{"formula": "TiHfO4", "sg": "P-4m2", "case": "at 20 GPa", "xc": "GGA-PBE", "length of lattice vector a [Å]": 3.422, "c-axis length [Å]": 4.974, "ρ [g/cm3]": 8.276, "mean nearest-neighbor separation [Å]": 1.972, "expt.": "TiHfO4 (Pbcn) at ambient pressure: density 7.21 g/cm³"}
{"formula": "CoMn3La4Si4", "sg": "Pmm2", "xc": "MACE-MPA-0 (machine-learned potential)", "bulk modulus B_0 [GPa]": 45}
{"formula": "TiZrPb2O6", "sg": "Cm", "xc": "GGA-PBEsol", "minimum optical phonon frequency ω_min at the Γ point (imaginary modes negative) [1/cm]": 27.52}
{"formula": "YScN2", "sg": "P4/mmm", "xc": "r²SCAN", "remark": "without LO-TO splitting", "maximum zone-center phonon frequency (no LO-TO splitting) [1/cm]": 535}